Within HISS, a Si dangling bond (backed by one Ge, one O and one Si) with added SH near the interface of HfO2/SiO2 on Si0.75Ge0.25(001) strained to Si (0.6 Å from interface 1 into the Si0.75Ge0.25, whose upper (001) face abuts SiO2) (remark: one site in one model; the site was built around H, so may be tight; a lower structure may be missing; not checked against measurements) is found to have a passivation reaction energy (negative if exothermic) exchanging atoms with orthorhombic S8 and H2 molecules (Fermi level at mid-gap of Si0.75Ge0.25) of -1.56 eV and a passivation reaction energy (negative if exothermic) from H2S, releasing 1/2 H2 (Fermi level at mid-gap of Si0.75Ge0.25) of -1.06 eV.